Computed values

Q: What does r²SCAN+rVV10 give for C4H6CoN14 (P-1, triclinic)?
A: The average net Bader charge per Co atom is 1.38 e, the average net Bader charge per C atom is 0.72 e, the average net Bader charge per N atom is -0.37 e and the average net Bader charge per H atom is 0.14 e.

Q: What does r²SCAN+rVV10 give for Bi(HSeO3)(SeO3) (Cmc21, orthorhombic)?
A: The average net Bader charge per Bi atom is 2.05 e, the average net Bader charge per H atom is 0.58 e, the average net Bader charge per Se atom is 2.11 e and the average net Bader charge per O atom is -1.14 e.

Task: estimate the r²SCAN result for Zr3Ru4Al (R-3m, rhombohedral).
Answer: average net Bader charge per Zr atom 1.57 e, average net Bader charge per Ru atom -1.54 e and average net Bader charge per Al atom 1.45 e

Q: What does r²SCAN give for CaLaAl2Si2 (P-3m1, trigonal)?
A: The average net Bader charge per Ca atom is 1.35 e, the average net Bader charge per La atom is 1.33 e, the average net Bader charge per Al atom is 1.17 e and the average net Bader charge per Si atom is -2.51 e.

Q: What does r²SCAN give for LiRh (P-6m2, hexagonal)?
A: The average net Bader charge per Li atom is 0.84 e and the average net Bader charge per Rh atom is -0.84 e.

Task: estimate the r²SCAN result for Sc6HfZr3 (P21/m, monoclinic).
Answer: average net Bader charge per Sc atom 0.96 e, average net Bader charge per Hf atom -1.82 e and average net Bader charge per Zr atom -1.31 e

Task: estimate the r²SCAN result for MgTi2FeIr2Al2 (P-4m2, tetragonal).
Answer: average net Bader charge per Mg atom 1.56 e, average net Bader charge per Ti atom 1.36 e, average net Bader charge per Fe atom -0.43 e, average net Bader charge per Ir atom -3.55 e and average net Bader charge per Al atom 1.62 e

Q: What does r²SCAN give for CuAg2Au8 (C2/m, monoclinic)?
A: The average net Bader charge per Cu atom is 0.44 e, the average net Bader charge per Ag atom is 0.26 e and the average net Bader charge per Au atom is -0.12 e.

Task: estimate the r²SCAN result for YCoIrB2 (I-4m2, tetragonal).
Answer: average net Bader charge per Y atom 1.80 e, average net Bader charge per Co atom -0.05 e, average net Bader charge per Ir atom -1.07 e and average net Bader charge per B atom -0.34 e

Q: What does r²SCAN give for MgZn13 (Fm-3c, cubic)?
A: The average net Bader charge per Mg atom is 1.45 e and the average net Bader charge per Zn atom is -0.11 e.

Q: What does r²SCAN give for ScPt6Cu (P4/mmm, tetragonal)?
A: The average net Bader charge per Sc atom is 1.72 e, the average net Bader charge per Pt atom is -0.37 e and the average net Bader charge per Cu atom is 0.48 e.

Q: What does r²SCAN give for ScIr4Zn8 (I4/mmm, tetragonal)?
A: The average net Bader charge per Sc atom is 1.66 e, the average net Bader charge per Ir atom is -1.07 e and the average net Bader charge per Zn atom is 0.33 e.

Task: estimate the r²SCAN+rVV10 result for NOF (P212121, orthorhombic).
Answer: average net Bader charge per N atom 0.86 e, average net Bader charge per O atom -0.37 e and average net Bader charge per F atom -0.50 e

Task: estimate the r²SCAN result for La6SiN4 (Cmcm, orthorhombic).
Answer: average net Bader charge per La atom 1.52 e, average net Bader charge per Si atom -1.81 e and average net Bader charge per N atom -1.83 e

Q: What does r²SCAN give for HfZrC (C2/m, monoclinic)?
A: The average net Bader charge per Hf atom is 0.97 e, the average net Bader charge per Zr atom is 1.28 e and the average net Bader charge per C atom is -2.24 e.

Task: estimate the r²SCAN+rVV10 result for C14H10CdN12S2 (C2/c).
Answer: average net Bader charge per Cd atom 1.28 e, average net Bader charge per C atom 0.78 e, average net Bader charge per N atom -1.15 e, average net Bader charge per H atom 0.13 e and average net Bader charge per S atom 0.17 e